DFT results

PBEsol gives CaPb2SnTe4 [P2/m] (-1.2% uniaxial strain along [001]) a V/N of 32.3 Å3/atom. LDA predicts that MoWTiTa [No. 216] has a V/N of 15.5 Å3/atom. PBEsol predicts that AlCu2Mo [No. 123] has a V/N of 13.1 Å3/atom. r2SCAN+rVV10 predicts that ZrSe2 [P63mc] has a V/N of 26.0 Å3/atom.